{"compound": "CH5B9Br5Cs", "space_group": "P4/nmm", "method": "HSE06", "theoretical bandgap in the monolayer limit [eV]": 4.69}
{"compound": "monoclinic B2TeO5", "space_group": "C2/c", "method": "r2SCAN+rVV10", "theoretical bandgap in the monolayer limit [eV]": 4.52, "theoretical minimum direct band gap of the monolayer [eV]": 4.55, "theoretical monolayer band gap with spin-orbit coupling [eV]": 4.48}